formula	case	theory	d_av(Ga–O_phosphoryl) [Å]	⟨r(Ga–OH2)⟩ [Å]	total number of HBs donated to the outer solvating waters	total number of HBs accepted from the outer solvating waters
[Ga(H2P2O7)(H2O)4]⁺ cation in water	octahedral, singlet, ligand bound by 2 phosphoryl O, protonated at phosphoryl O ×2; ligand, in any protonation state: pyrophosphate	B3LYP-D4/C-PCM with 12 explicit outer waters	1.983	1.999	8	3